DFT results

| crystal | space group | case | theory | remark | result |
|---|---|---|---|---|---|
| tetragonal PbTiO3 | P4mm | +1% biaxial strain in the (001) plane | PET-OMat-S (machine-learned potential) | - | energy relative to the unstrained structure 1.407 meV per atom; mean biaxial stress (tension positive) 1.632 GPa |
| orthorhombic In$_2$Ga$_2$SeTe$_3$ | Fmm2 | ε$_{biax}$ = -2.25% in the (001) plane, all other strains zero | PET-OMAD-S+D3(BJ) (machine-learned potential) | - | energy relative to the unstrained structure 8.685 meV per atom; mean biaxial stress (tension positive) -2.590 GPa |
| rhombohedral titanium vanadium tantalum carbide (Ti$_2$VTa$_2$C$_5$) | R-3m | ε$_{biax}$ = +1.5% in the (0001) plane, all other strains zero | r2SCAN | doubtful | energy relative to the unstrained structure 10.33 meV per atom |
| tetragonal Ru-Ni compound RuNi | P4/mmm | uniaxial [100] strain of +3%, laterally clamped | PET-OMat-S (machine-learned potential) | - | energy relative to the unstrained structure 11.28 meV per atom; axial stress under uniaxial loading (tensile positive) 9.200 GPa |
| tetragonal Hf$_2$GeSiO$_8$ | I-4 | (100) plane strained biaxially by -1% | PBE | - | energy relative to the unstrained structure 2.383 meV per atom; mean biaxial stress (tension positive) -3.643 GPa |
| trigonal cadmium magnesium zinc oxide (Cd$_3$MgZn$_2$O$_6$) | P31m | [11-20] axis strained uniaxially by -0.5% | r2SCAN | - | energy relative to the unstrained structure 0.089 meV per atom; axial stress under uniaxial loading (tensile positive) -0.391 GPa |
| monoclinic yttrium scandium indium nitride (Y$_2$ScInN$_4$) | C2/m | (100) plane strained biaxially by +1% | LDA | - | energy relative to the unstrained structure 3.234 meV per atom; mean biaxial stress (tension positive) 4.001 GPa |
| rhombohedral In$_3$Ga$_2$P$_2$As$_3$ | R3m | (0001) plane strained biaxially by +0.5% | r2SCAN | - | energy relative to the unstrained structure 0.521 meV per atom; mean biaxial stress (tension positive) 0.672 GPa |
| tin bismuth niobium oxide (Sn$_2$BiNbO$_6$) | - | isolated sheet, +0.8% in-plane biaxial strain | r2SCAN | - | energy relative to the unstrained structure 1.030 meV per atom; average in-plane stress σ$_{2D}$ (+ tensile, − compressive) 1.005 N/m |
| Al4Te2SeS | Pm | -0.5% biaxial strain in the (100) plane | PET-OMat-S (machine-learned potential) | - | energy relative to the unstrained structure 0.239 meV per atom; mean biaxial stress (tension positive) -0.247 GPa |
| rhombohedral SnGe$_4$STe$_4$ | R3m | [11-20] axis strained uniaxially by +1% | rev-vdW-DF2 | - | energy relative to the unstrained structure 0.510 meV per atom; axial stress under uniaxial loading (tensile positive) 0.630 GPa |
| Sr2TiRuO6 | P4/mmm | +1.2% biaxial strain in the (100) plane | PET-OMat-S (machine-learned potential) | - | energy relative to the unstrained structure 3.323 meV per atom; mean biaxial stress (tension positive) 3.528 GPa |
| oldhamite (CaS) | - | [001] axis strained uniaxially by +2% | revPBE | - | energy relative to the unstrained structure 2.783 meV per atom; axial stress under uniaxial loading (tensile positive) 1.811 GPa |
| sodium niobium chloride (NaNbCl$_6$) | - | isolated sheet, +1.5% in-plane biaxial strain | PET-OMat-S (machine-learned potential) | - | energy relative to the unstrained structure 0.439 meV per atom; average in-plane stress σ$_{2D}$ (+ tensile, − compressive) 0.153 N/m |
| orthorhombic tungsten oxide (W$_3$O$_8$) | Cmmm | (001) plane strained biaxially by +0.75% | CHGNet 0.3.0 (machine-learned potential) | - | energy relative to the unstrained structure 2.373 meV per atom; mean biaxial stress (tension positive) 4.014 GPa |
| cubic silver selenide (Ag$_2$Se) | Fm-3m | ε$_{biax}$ = +2.4% in the (001) plane, all other strains zero | PBE+D3(BJ) | - | energy relative to the unstrained structure 9.764 meV per atom; mean biaxial stress (tension positive) 2.905 GPa |
| Cd2SeTe | Pmn21 | +6.75% shear strain between [001] and [100] | PBEsol | - | energy relative to the unstrained structure 5.280 meV per atom; shear stress τ 0.802 GPa |
| alpha-Si$_3$N$_4$ | - | (0001) plane strained biaxially by +1% | PET-MAD-S 1.6 (machine-learned potential) | - | energy relative to the unstrained structure 3.064 meV per atom; mean biaxial stress (tension positive) 4.659 GPa |
| SnGe2Se3 | Cm | +1.6% biaxial strain in the (001) plane | PBE | - | energy relative to the unstrained structure 2.414 meV per atom; mean biaxial stress (tension positive) 0.963 GPa |
| CoB | Pnma | -0.8% biaxial strain in the (001) plane | PET-MAD-S 1.6 (machine-learned potential) | - | energy relative to the unstrained structure 1.529 meV per atom; mean biaxial stress (tension positive) -4.093 GPa |
| monoclinic Pb$_8$S$_7$Se | P2/m | (001) plane strained biaxially by +1.5% | PBEsol | - | energy relative to the unstrained structure 2.849 meV per atom; mean biaxial stress (tension positive) 1.171 GPa |
| orthorhombic Fe-Co-Ni compound Fe$_6$Co$_5$Ni | Pmmm | [010] axis strained uniaxially by -1.6% | EAM (force field) | - | energy relative to the unstrained structure 0.580 meV per atom; axial stress under uniaxial loading (tensile positive) -1.025 GPa |
| manganese iron bromide (MnFeBr$_4$) | - | isolated sheet, uniaxially strained in-plane by +1%, normal to a shortest lattice vector | r2SCAN | doubtful: it includes the strain energy of another functional's geometry | energy relative to the unstrained structure -1.284 meV per atom |
| α-cristobalite SiO2 | P41212 | +2% uniaxial strain along [001] | Tersoff (force field) | - | energy relative to the unstrained structure 0.907 meV per atom; axial stress under uniaxial loading (tensile positive) 0.969 GPa |
| hexagonal tantalum vanadium nitride (TaVN$_2$) | P-6m2 | (10-10) plane strained biaxially by +1.2% | PBE | - | energy relative to the unstrained structure 6.349 meV per atom; mean biaxial stress (tension positive) 8.717 GPa |
| Sr2HfMnO6 | P4/mmm | -1.2% biaxial strain in the (001) plane | PET-OMat-S (machine-learned potential) | not the ground state | energy relative to the unstrained structure 4.034 meV per atom; mean biaxial stress (tension positive) -4.213 GPa |
| rhombohedral scandium indium gallium oxide (ScInGa$_2$O$_6$) | R3 | (0001) plane strained biaxially by -0.75% | r2SCAN | - | energy relative to the unstrained structure 1.620 meV per atom; mean biaxial stress (tension positive) -3.077 GPa |
| monoclinic ZrO$_2$ | - | (010) plane strained biaxially by -1% | PBE | - | energy relative to the unstrained structure 2.079 meV per atom; mean biaxial stress (tension positive) -2.443 GPa |
| monoclinic HgZn$_3$S$_2$Se$_2$ | Cm | [100] axis strained uniaxially by -0.75% | PBEsol | - | energy relative to the unstrained structure 0.419 meV per atom; axial stress under uniaxial loading (tensile positive) -0.608 GPa |
| Sc2AlIn3N6 | P1 | -1.5% biaxial strain in the (010) plane | CHGNet 0.3.0 (machine-learned potential) | - | energy relative to the unstrained structure 2.431 meV per atom; mean biaxial stress (tension positive) -1.730 GPa |
| hexagonal-diamond Ge | P6$_3$/mmc | (10-10) plane strained biaxially by -1.6% | GFN1-xTB (tight binding) | - | energy relative to the unstrained structure 5.019 meV per atom; mean biaxial stress (tension positive) -2.094 GPa |
| hexagonal La2O3 | P-3m1 | +1% biaxial strain in the (0001) plane | PBE | - | energy relative to the unstrained structure 2.105 meV per atom; mean biaxial stress (tension positive) 2.124 GPa |